DFT results

## the (21-34) twin boundary in hcp Re
r²SCAN results
remark: this method missed its lab check
γ_GB: 1.621 J m-2
area-normalised excess volume: 0.16 Å

## Σ9 (111)/(-1-15)[1-10] asymmetric tilt grain boundary in rock-salt MgO
HSE06 results
remark: not checked against measurements
γ_GB: 2.281 J m-2

## symmetric Σ11 coincidence site lattice boundary with boundary plane (332) and tilt axis [1-10] in face-centred cubic aluminum
RPBE results
remark: the same calculation in r2SCAN missed its lab check
γ_GB: 0.412 J m-2

## Σ41 (540)[001] symmetric tilt grain boundary in fcc Au
PBEsol results
remark: the same calculation in r2SCAN missed its lab check; may depend on the cell's size; sensitive to the k-points
γ_GB: 0.332 J m-2